Calculated properties

Compound  Space group  System  Functional  Result
Ti₄IrCu (110) surface  P4/mmm, No. 123  6.4 Å film  DFT (LDA)  work function 3.74 eV
Zr₃C₂N (101̄0) surface  P3̄m1, No. 164  5.7 Å film  DFT-r2SCAN  surface energy 3.76 J/m2
Zr5C2N3  I4/mmm  (110) surface, 9.2 Å film  DFT-PBEsol  surface energy 1.62 J/m2
BaAgBi (100) surface  P4/nmm, No. 129  5.0 Å film  DFT (LDA)  electron affinity 2.48 eV